[r²SCAN] amorphous ternary oxide containing indium and gallium in a mole ratio of 1 to 1, O atom (bonded to 1 In and 2 Ga; 2.70 Å from the defect) at interstitial H (charge -1; as H on metal; nearest metals In at 1.8 Å, Ga at 2.9 Å, Ga at 3.0 Å, Ga at 3.2 Å and Ga at 3.3 Å) (remark: such values missed their lab check; a learned potential made the glass; usually not the lowest form at this charge): quadrupole coupling C_Q of ¹⁷O = 5.14 MHz, field-gradient asymmetry η = 0.37
[HSE06 on r2SCAN geometries] amorphous ternary oxide containing indium and zinc in a mole ratio of 1 to 3, O atom (bonded to 1 In and 3 Zn at 1.86 to 2.20 Å), defect-free, quenched sample 7 (remark: such values missed their lab check; a learned potential made the glass): quadrupole coupling C_Q of ¹⁷O = 3.97 MHz
[HSE06 on r2SCAN geometries] amorphous multicomponent oxide with In, Ga and Zn cations in a mole ratio of 3:2:1, O atom (of a hydroxyl; neighbours Ga at 1.96 Å (which has 4 O), Zn at 2.07 Å (4 O), Ga at 2.09 Å (4 O); H at 0.980 Å; 0.98 Å from the defect) at interstitial H (charge -1; as a hydroxyl; nearest metals Ga at 2.3 Å, Ga at 2.6 Å, Zn at 2.6 Å, Ga at 2.7 Å and In at 2.9 Å) (remark: such values missed their lab check; a learned potential made the glass; it may ionize in a larger cell; metals trap two of the electrons, and in HSE06 such forms are almost never as stable as charge +1): quadrupole coupling C_Q of ¹⁷O = -4.76 MHz, field-gradient asymmetry η = 0.28
[r²SCAN] amorphous ternary oxide containing gallium and zinc in a mole ratio of 1 to 2, O atom (bonded to 1 Ga and 3 Zn; 2.89 Å from the defect) at interstitial H (charge +1; as a hydroxyl; nearest metals Zn at 2.3 Å, Zn at 2.4 Å, Ga at 2.5 Å, Zn at 2.5 Å and Zn at 2.5 Å) (remark: such values missed their lab check; a learned potential made the glass): quadrupole coupling C_Q of ¹⁷O = -2.30 MHz, field-gradient asymmetry η = 0.03
[r²SCAN] amorphous ternary oxide containing indium and gallium in a mole ratio of 2 to 1, O atom (bonded to 2 In and 1 Ga; to 3 In and 1 Ga without the defect; 3.52 Å from the defect) at interstitial H (charge -1; as a hydroxyl; nearest metals Ga at 2.3 Å, In at 2.4 Å, In at 2.5 Å, In at 2.7 Å and In at 2.8 Å) (remark: such values missed their lab check; a learned potential made the glass; it may ionize in a larger cell; metals trap two of the electrons, and in HSE06 such forms are almost never as stable as charge +1): quadrupole coupling C_Q of ¹⁷O = 4.87 MHz, field-gradient asymmetry η = 0.62
[HSE06 on r2SCAN geometries] amorphous multicomponent oxide with In, Ga and Zn cations in a mole ratio of 1:2:1, O atom (bonded to 2 In and 1 Ga; 3.00 Å from the defect) at an O vacancy (charge +2; the missing O was bonded to 2 In and 1 Ga; nearest metals Ga at 2.4 Å, In at 2.4 Å, In at 2.4 Å, Zn at 3.0 Å and In at 3.6 Å) (remark: such values missed their lab check; a learned potential made the glass): quadrupole coupling C_Q of ¹⁷O = 6.67 MHz
[r²SCAN] amorphous In-Ga-Zn oxide (In:Ga:Zn = 5:1:6), O atom (bonded to 1 In and 3 Zn at 1.98 to 2.11 Å), defect-free, quenched sample 6 (remark: such values missed their lab check; a learned potential made the glass): quadrupole coupling C_Q of ¹⁷O = -3.13 MHz, field-gradient asymmetry η = 0.50
[r²SCAN] amorphous ternary oxide containing gallium and zinc in a mole ratio of 2 to 1, O atom (bonded to 1 Ga and 2 Zn; 3.90 Å from the defect) at interstitial H (charge -1; as H on metal; nearest metals Ga at 1.6 Å, Zn at 1.8 Å, Ga at 3.0 Å, Ga at 3.1 Å and Ga at 3.2 Å) (remark: such values missed their lab check; a learned potential made the glass; usually not the lowest form at this charge; includes a lasting rearrangement of the glass): quadrupole coupling C_Q of ¹⁷O = 3.79 MHz, field-gradient asymmetry η = 0.13